Calculated properties

Ga3Al3P5As (P3m1) by WC (remark: doubtful: it includes the strain energy of another functional's geometry) => heat of formation -0.47 eV per atom
Nb2B (R-3m) by LDA => heat of formation -0.26 eV per atom
Ba4ZnAu (P4/mmm) by r²SCAN => heat of formation -0.27 eV per atom
MgHgZn2Te4 (P-4m2) by r²SCAN+D4 (remark: doubtful: it includes the strain energy of another functional's geometry) => heat of formation -0.57 eV per atom
KInC2O6 (R-3) by PBEsol => heat of formation -1.67 eV per atom
HgMgZnS3 (Cm) by LDA (remark: doubtful: it includes the strain energy of another functional's geometry) => heat of formation -0.85 eV per atom
MgAu5Al (P4/mmm) by LDA (remark: doubtful: it includes the strain energy of another functional's geometry) => heat of formation -0.37 eV per atom
Ba2Sc2O5 (P4/mmm) by optB88-vdW (remark: doubtful: it includes the strain energy of another functional's geometry) => heat of formation -3.48 eV per atom
Ba2AgCu (R3m) by LDA (remark: doubtful: it includes the strain energy of another functional's geometry) => heat of formation -0.08 eV per atom
TiRh2In (P4/mmm) by PBEsol => heat of formation -0.66 eV per atom
disodium hexafluorotitanate (P-31m) by PBEsol => heat of formation -3.20 eV per atom
Ti5Cu (P4/mmm) by r²SCAN+SOC => heat of formation -0.02 eV per atom